{"formula": "a-Al2O3 with W(110) top and bottom electrodes", "case": "O atom (bonded to 1 Al at 1.82 Å and 3 W at 2.19 to 2.28 Å; 1.5 Å outside the electrode's outer plane) in a stack", "xc": "LAK ΔSCF on r2SCAN geometries", "remark": "atoms' shifts narrowly missed their lab check; one small model of the interface; the stack has a lower, rebuilt form; the shift's zero is unsure by a few tenths of an eV", "O 1s XPS chemical shift referenced to the average binding energy of amorphous Al2O3 sites 3 to 5.5 Å from the metal [eV]": -0.62}